Simulation summary

Sc5Cu2 (C2/c, #15), neutral Cu_{i} defect, 28-atom simulation cell | OFR2 | density of states N(E) averaged over approximately EF ± 0.4 eV: 0.967 states/eV per atom
Nb3Cu2 (I4/mmm, #139), vanadium on the niobium site (next to 2 Cu and 12 Nb), 1 out of 15 | PBEsol | density of states N(E) averaged over approximately EF ± 0.4 eV: 0.631 states/eV per atom
Ca2ScPt7P3 (I-4m2), neutral Pt vacancy (site 1 of 4), 26-atom cell | r²SCAN | density of states N(E) averaged over approximately EF ± 0.4 eV: 0.330 states/eV per atom
MgLaPdSi2 (I-4m2, #119) | AM05 | density of states N(E) averaged over approximately EF ± 0.4 eV: 0.269 states/eV per atom
VIrCoGa (F-43m), Pd substituting for Co, 1 in 8 | r²SCAN | density of states N(E) averaged over approximately EF ± 0.4 eV: 0.446 states/eV per atom | spin polarisation near the Fermi level: 68.54 % | net spin magnetisation per cell: 17 μB | largest on-site spin moment: 1.682 μB
TaW3Se8 (Pmm2, #25), neutral V_{Se} defect (site 3 of 4), 24-atom simulation cell | GFN1-xTB (tight binding) | density of states N(E) averaged over approximately EF ± 0.4 eV: 0.130 states/eV per atom
tin sesquiselenide (R-3m, #166) | rSCAN | density of states N(E) averaged over approximately EF ± 0.4 eV: 0.394 states/eV per atom
A15 niobium-three-tin | r²SCAN+rVV10 | density of states N(E) averaged over approximately EF ± 0.4 eV: 1.087 states/eV per atom
La2Ir4CuGa3 (P-4m2, #115), neutral La_{Ga} defect (4-fold site), 30-atom simulation cell | vdW-DF | density of states N(E) averaged over approximately EF ± 0.4 eV: 0.427 states/eV per atom
CsCl-type ruthenium monosilicide, As_{Ru} defect, 1 out of 16 | LAK | density of states N(E) averaged over approximately EF ± 0.4 eV: 0.207 states/eV per atom
BaRh3Ge2 (Imma, #74), As_{Ge} defect, 1 out of 12 | optPBE-vdW | density of states N(E) averaged over approximately EF ± 0.4 eV: 0.387 states/eV per atom
Ba2SrAg6 (P-31m), neutral H interstitial, 27-atom cell | optB88-vdW | density of states N(E) averaged over approximately EF ± 0.4 eV: 0.382 states/eV per atom
ordered Ba2.5Ca0.5Mg2 (P4/mmm, #123), In_{Mg} defect (site 2 of 2), 1 out of 16 | r²SCAN+SOC | density of states N(E) averaged over approximately EF ± 0.4 eV: 0.996 states/eV per atom
ordered HfAs0.5P0.5 (R-3m, #166), Zr_{Hf} defect, 1 out of 32 | SOGGA | density of states N(E) averaged over approximately EF ± 0.4 eV: 0.389 states/eV per atom
Ta2CN (P-6m2, #187), O_{N} defect (site 2 of 2), doped with 25% oxygen | vdW-DF3-opt2 | density of states N(E) averaged over approximately EF ± 0.4 eV: 0.398 states/eV per atom
ordered In0.25Ga0.75 (P4mm, #99), Mg_{In} defect, 1 out of 8 | PBEsol+D3 (remark: doubtful) | density of states N(E) averaged over approximately EF ± 0.4 eV: 0.387 states/eV per atom
Heusler ScCu2Ga (Fm-3m), Hf substituting for Sc, 1 in 8 | rev-vdW-DF2 | density of states N(E) averaged over approximately EF ± 0.4 eV: 0.314 states/eV per atom
TiCr2 (Fd-3m), Ru substituting for Cr, 1 in 16 | r²SCAN+rVV10 | density of states N(E) averaged over approximately EF ± 0.4 eV: 0.613 states/eV per atom
TiMoGe2Si2 (F222, #22) | PBEsol | density of states N(E) averaged over approximately EF ± 0.4 eV: 0.419 states/eV per atom | polycrystalline shear modulus in the Voigt-Reuss-Hill approximation: 110.8 GPa | E_Hill: 271.3 GPa | isotropic Poisson ratio (VRH): 0.225 | speed of sound (longitudinal, polycrystalline): 6.835 km/s | aggregate shear-wave velocity VS: 4.074 km/s
Ba4GeP (P4/mmm), neutral Ge vacancy, 24-atom cell | HSE06 (remark: doubtful: the average over energy may be far from the value at the Fermi level itself, and can even change the other way) | density of states N(E) averaged over approximately EF ± 0.4 eV: 0.608 states/eV per atom
Pt8Au (I4/mmm, #139) | TASK | density of states N(E) averaged over approximately EF ± 0.4 eV: 1.374 states/eV per atom
ZrV2SnSe8 (C2) | r²SCAN | density of states N(E) averaged over approximately EF ± 0.4 eV: 0.423 states/eV per atom | spin polarisation near the Fermi level: 64.13 % | largest on-site spin moment: 1.456 μB
Lu4NiGa12 (Im-3m) | PBEsol (remark: doubtful) | density of states N(E) averaged over approximately EF ± 0.4 eV: 0.226 states/eV per atom
Ag3SnSe3 (R-3), Ga substituting for Sn, 1 in 4 | HSE06 (remark: doubtful: the cells may differ in a second way, such as a distortion that only some of them made, so their differences needn't come from the stated change) | density of states N(E) averaged over approximately EF ± 0.4 eV: 0.158 states/eV per atom
Ti3Mo4RuN8 (Cm), neutral N vacancy (site 3 of 8), 32-atom cell | r²SCAN | density of states N(E) averaged over approximately EF ± 0.4 eV: 0.384 states/eV per atom
W4Mo4Si12GeC19 (R3m, #160) | r²SCAN | density of states N(E) averaged over approximately EF ± 0.4 eV: 0.360 states/eV per atom
ordered ScGa2.5Al0.5 (Pbam, #55), neutral Al_{i} defect, 32-atom simulation cell | N12 | density of states N(E) averaged over approximately EF ± 0.4 eV: 0.415 states/eV per atom
HfSc5Rh4In6 (Amm2, #38) | vdW-DF-C09 | density of states N(E) averaged over approximately EF ± 0.4 eV: 0.604 states/eV per atom
Ta3Pd2 (I4/mmm, #139) | PBEsol | density of states N(E) averaged over approximately EF ± 0.4 eV: 0.727 states/eV per atom | polycrystalline shear modulus in the Voigt-Reuss-Hill approximation: 72.60 GPa | E_Hill: 196.2 GPa | c11: 271.0 GPa | c12: 223.8 GPa | c13: 173.1 GPa
Sn5Ge9Si2 (Cm) | GAM | density of states N(E) averaged over approximately EF ± 0.4 eV: 0.079 states/eV per atom
Ti2Nb3CN4 (P-6m2, #187) | LDA | density of states N(E) averaged over approximately EF ± 0.4 eV: 0.497 states/eV per atom
Hf3VC2As2 (P3m1, #156), neutral vanadium antisite on the hafnium site (site 2 of 3), 32-atom simulation cell | r²SCAN | density of states N(E) averaged over approximately EF ± 0.4 eV: 0.420 states/eV per atom